First-principles data

With DFT (r2SCAN), we obtain for tetragonal Ti-Ir-Zn compound Ti<sub>2</sub>IrZn (P4/mmm) a N(E<sub>F</sub>) of 0.73 per eV per atom.
With DFT (r2SCAN), we obtain for monoclinic Y-Sc-Hf compound YSc<sub>2</sub>Hf (C2/m) a N(E<sub>F</sub>) of 0.99 per eV per atom.
Calculations on Sc12MoC7 (R-3) with DFT (r2SCAN) yield a N(E<sub>F</sub>) of 0.54 per eV per atom.
With DFT (r2SCAN), we obtain for tetragonal La-Pt-Au-Zn compound La<sub>2</sub>Pt<sub>3</sub>AuZn<sub>4</sub> (P-4m2) a N(E<sub>F</sub>) of 0.51 per eV per atom.
With r2SCAN+rVV10, we obtain for monoclinic As1 At2 Ba3 (C2/m) a N(E<sub>F</sub>) of 0.48 per eV per atom.
With DFT (r2SCAN), we obtain for La2Cu3Ga4Ge (P-4m2) a N(E<sub>F</sub>) of 0.36 per eV per atom.
Calculations on tetragonal yttrium titanium iridium silicide Y<sub>2</sub>TiIr<sub>4</sub>Si<sub>3</sub> (P-4m2) with DFT (r2SCAN) yield a N(E<sub>F</sub>) of 0.45 per eV per atom.
Calculations on monoclinic Au1 P1 Sb2 (Cm) with DFT (r2SCAN) yield a N(E<sub>F</sub>) of 0.31 per eV per atom.
With DFT (r2SCAN), we obtain for orthorhombic palladium indium sulfide Pd<sub>8</sub>In<sub>2</sub>S (Immm) a N(E<sub>F</sub>) of 0.45 per eV per atom.
Calculations on BaCa2LaPt (P4/mmm) with DFT (r2SCAN) yield a N(E<sub>F</sub>) of 0.73 per eV per atom.
Calculations on Cu3Zn4 (P63/m) with DFT (r2SCAN) yield a N(E<sub>F</sub>) of 0.26 per eV per atom.
Calculations on Al$_7$Au$_3$Nd (R$\bar{3}$c, rhombohedral) with DFT (r2SCAN) yield a N(E<sub>F</sub>) of 0.18 per eV per atom.
Calculations on orthorhombic scandium hafnium phosphide Sc<sub>4</sub>HfP<sub>5</sub> (Immm) with DFT (r2SCAN) yield a N(E<sub>F</sub>) of 0.18 per eV per atom.
Calculations on orthorhombic Ge1 Rh2 Sb1 (Pmn2<sub>1</sub>) with DFT (r2SCAN) yield a N(E<sub>F</sub>) of 0.15 per eV per atom.
With DFT (r2SCAN), we obtain for orthorhombic Mn-Ru compound Mn<sub>5</sub>Ru (Cmmm) a N(E<sub>F</sub>) of 0.54 per eV per atom.
Calculations on Sc5Co2Pt (I4/mcm) with DFT (r2SCAN) yield a N(E<sub>F</sub>) of 0.74 per eV per atom.
Calculations on YFe2AsN (Cmcm) with DFT (r2SCAN) yield a N(E<sub>F</sub>) of 0.27 per eV per atom.
With DFT (r2SCAN), we obtain for orthorhombic molybdenum aluminum germanide Mo<sub>12</sub>AlGe<sub>3</sub> (Pmmm) a N(E<sub>F</sub>) of 0.48 per eV per atom.
Calculations on YPt3Ga4 (P4/mmm) with DFT (r2SCAN) yield a N(E<sub>F</sub>) of 0.44 per eV per atom.
Calculations on tetragonal Bi1 Ge1 Pd5 (P4/mmm) with DFT (r2SCAN) yield a N(E<sub>F</sub>) of 0.39 per eV per atom.
With DFT (r2SCAN), we obtain for cubic Pt-Zn compound PtZn<sub>4</sub> (Im-3m) a N(E<sub>F</sub>) of 0.11 per eV per atom.
Calculations on cubic Nb-Ru-Ir-Zn compound NbRuIrZn (F-43m) with DFT (r2SCAN) yield a N(E<sub>F</sub>) of 0.054 per eV per atom.
Calculations on hexagonal Sr-Au-Ga compound SrAu<sub>3</sub>Ga (P6<sub>3</sub>/mmc) with DFT (r2SCAN) yield a N(E<sub>F</sub>) of 0.31 per eV per atom.
With DFT (r2SCAN), we obtain for orthorhombic Y-Sc-Pt-Cu compound YScPtCu (Amm2) a N(E<sub>F</sub>) of 0.64 per eV per atom.